First-principles data

We ran GGA-PBEsol on the (0001) surface of alpha-Zr (P63/mmc) (10.2 Å film) and found that its electronic DOS in a window of about ±0.2 eV centered on the Fermi energy is 1.548 states/eV per atom.

We ran PET-OMat-S (machine-learned potential) on Na₃LiBrCl₃ (R3m) and found that its average volume per atom is 29.1 Å³/atom.

We ran GGA-PBEsol on the Si_Pt⁰ defect in orthorhombic platinum silicide (Pnma) (calculated in a cell of 32 atoms) and found that its electronic DOS in a window of about ±0.4 eV centered on the Fermi energy is 0.287 states/eV per atom.

We ran LDA on the Nb_Ti⁰ defect in TiNbAlC (P3̄m1) (calculated in a cell of 32 atoms) and found that its electronic DOS in a window of about ±0.4 eV centered on the Fermi energy is 0.340 states/eV per atom.